Calculated properties

r2SCAN predicts that the recoil ejection of SiH from the surface of Si(110) with one chemisorbed hydrogen atom on every atop site (kick 25° from the outward normal at a random open azimuth to the group SiH as a whole, which has 3 Si-Si bonds to the surface and whose Si lies 1.22 Å below the highest atom, 1.25 nm² cell at 0 K) has a mean length of its Si-Si bonds to the surface (before the kick) of 2.34 Å, a Si-H bond length within the group (before the kick) of 1.49 Å and a total Bader charge of the group (before the kick) of -0.07 e.